First-principles data

compound	method	result
GaAs, doped with 10^18.2 cm⁻³ Cd, grown at 800 °C with anion share 0.3	HSE (33% exact exchange) defect energies in mass action	log10 of the holes per cm³ 18.03; supersaturation -0.175 eV
niobium-doped MoTe2 with a dopant concentration of 10^20.5 cm⁻³, annealed at 475 °C after growth at 800 °C, an anion share of 1 and a hydrogen partial pressure of 10^−1.5 bar	VASP (PBEsol)	log10 of the holes per cm³ 20.50; acceptor level 0.0592 eV; log10 of the solubility per cm³ 20.73; supersaturation -0.0959 eV